Computed values

r2SCAN meta-GGA gives the (101̄0) surface plane of hexagonal ErPtSn (space group P6̄2m) (Er termination above Pt) a tensile surface stress τ averaged over in-plane directions of 1.4 N/m. r2SCAN with HSE06 band edges gives the point defect N_S in monoclinic Ag₂Al₂SeS₃ (space group C2) (Wyckoff position 2b at (0, 0.72, 0.5)) an unpaired-spin count for q = 0 of 1 and an unpaired-spin count for q = -1 of 0.00.